According to rigid-ion Morse (force field), ordered Sr0.5Ca0.5TiO3 (Cmmm, No. 65) (-2% biaxial strain parallel to (001)) has a volume per atom of 11.5 Å^3/atom.